Simulation summary

formula  symmetry  case  theory  remark  result
OH-terminated amorphous SiO2 (4.1 OH nm⁻²)  -  C atom (in C3H9HfNO; bonded to 3 H and N) of the adsorbed product of the step (O)2Hf(NEtMe)2* + H2O → (O)2Hf(NEtMe)(OH)* + HNEtMe (earlier: Hf(NEtMe)4 binds at O-H and loses NEtMe as HNEtMe, then the grafted group loses NEtMe as HNEtMe to another O-H), coverage 0.69 per nm²  PBEsol ΔSCF on r2SCAN+rVV10 geometries  not checked against measurements; one small patch, and a learned potential made the glass; the surface is metastable, as it has a lower form; the product may have lower forms  carbon 1s core-level shift (CLS) from the C site with 3 H and one N as nearest neighbours in an isolated Hf(NEtMe)4 molecule 0.18 eV
H_i in a melt-quenched a-InGaZnO4 model, dT/dt = -270 K/ps during the quench  -  168-atom sample no. 5  HISS + transition-state theory with r2SCAN prefactors  a learned potential made the glass; the activation energy is too high, to judge by measurements; the highest saddle's energy is only estimated  log10 of the defect diffusivity in cm²/s, charge +1, 100 °C -15.7; log10 of the defect diffusivity in cm²/s, charge +1, 200 °C -12.4; log10 of the defect diffusivity in cm²/s, charge +1, 300 °C -10.4; log10 of the defect diffusivity in cm²/s, charge +1, 400 °C -9.0
pristine Ru(0001)  -  surface Ru atom (bonded to 9 Ru, and to 2 C of the adsorbate; 0.1 Å above the adsorbate-free surface's top heavy atom; one of 3 alike) beside intact adsorbed benzaldehyde, coverage 0.99 per nm²  RPBE ΔSCF on r2SCAN+rVV10 geometries  its lab check passed, but had no case like this  Ru 3d5/2 core-level binding energy (CLBE, Fermi-level reference, aligned to one measured peak) 279.71 eV; Ru 3d5/2 binding energy shift relative to the substrate peak -0.29 eV
c-silicon  -  Au_Si-In_Si associate, net spin 1 μB at charge -1 and 0 μB at charge -2  DFT-HSE06  such energies were too low in their lab check  Franck-Condon photoionization energy for electron release from charge -2 0.18 eV; vertical transition energy for radiative hole capture, initial charge state -2 0.96 eV
Li adatom on a free-standing 1H-WSe2 monolayer with a nearest-neighbour Se divacancy in the top layer  -  -  RPBE on r2SCAN+rVV10 geometries  not checked against measurements  Ea for penetration of the sheet from above, from the landing site 3.86 eV; Ea for penetration of the sheet from below, from the landing site 3.41 eV
pristine Ir(111)  -  N atom (in NH2; bonded to 2 H, and to 2 Ir of the surface) of the adsorbed product of the step NH3 → NH2* + H* (NH3 dissociates at a bond to H), coverage 0.98 per nm²  r2SCAN on r2SCAN+rVV10 geometries  the product may have lower forms  Bader charge on N in the ground state -1.11 e; net Bader charge of the core-ionized nitrogen atom, core-hole charge included -1.20 e; Bader electrons gained by the adsorbate upon core-hole creation (overestimates the charge transfer) 0.68
bare Ge(100) slab with p(2×2) dimer buckling  -  surface Ge atom (bonded to 3 Ge, and to Zn of the adsorbate; 0.4 Å below the adsorbate-free surface's top heavy atom) beside reacted ZnEt2 (split into C2H5Zn (on Ge) and C2H5 (on Ge)), coverage 0.78 per nm²  HSE06 ΔSCF on r2SCAN+rVV10 geometries  its lab check passed, but had no case like this; a 3p hole stands in for the 3d one; other products may be lower  germanium 3d5/2 ionisation energy referred to the adsorbate-free surface's vacuum level after calibration against a single measured line 33.48 eV; Ge 3d5/2 binding energy shift relative to the substrate peak -0.34 eV
isolated neutral Cs–Re diatomic system  -  lowest electronic state found, relative to the separate atoms  scalar-relativistic r2SCAN  not checked against measurements; lacks spin-orbit coupling, which matters here  interaction potential at an internuclear distance of 2 Å 4.464 eV; interaction potential at an internuclear distance of 2.2 Å 1.970 eV; interaction potential at an internuclear distance of 2.4 Å 0.655 eV; interaction potential at an internuclear distance of 2.6 Å -0.022 eV; interaction potential at an internuclear distance of 2.8 Å -0.407 eV; interaction potential at an internuclear distance of 3 Å -0.600 eV
Dy2O3  Ia-3  interstitial N, in the growth that favours it most, with chemical potentials relative to the elements of -1.03 eV for N  r2SCAN with HSE06 band edges  a lower state may be missing; the guest may have taken a host atom's site; the guest's 4f shell is frozen; not checked against measurements  defect formation energy at the valence band maximum (q = -3) 14.68 eV
[Y(C2H3O2)(H2O)6]²⁺ complex in water  -  dodecahedral, singlet, ligand bound by 2 carboxyl O; ligand, in any protonation state: acetate  B3LYP-D4/C-PCM with 12 explicit outer waters  -  average Y–O(carboxyl) bond length 2.424 angstrom; d_avg(Y–OH₂) 2.403 angstrom; total number of HBs donated to the outer solvating waters 11; count of accepted hydrogen bonds from outer-sphere water 3
Cl at the Σ5 twist boundary on the (001) plane of bcc Mo  -  interstitial, 1.01 solute atoms per nm²  LAK + Landauer transport  the same calculation in r2SCAN missed its lab check on pure metals' clean boundaries; may not be converged  impurity-induced excess boundary resistance (resistance × area) 0.11 fΩ m²; area-normalized resistance 1.30 fΩ m²; mean reflection coefficient for electrons 60.8 %; conductance per area from the Landauer formula 0.4685 ×10¹⁵ S/m²
bare Cu(111) surface  -  tetrakis(dimethylamido)hafnium adsorbed on a full inhibitor layer of butyl(dimethylamino)dimethylsilane (bound by SiMe2(nBu)(NMe2) → SiC8H20N* + ½ H2; 1.3 per nm²), 1.48 nm² cell  r2SCAN+rVV10  not checked against measurements  adsorption energy for molecular (undissociated) adsorption, negative if favourable -0.89 eV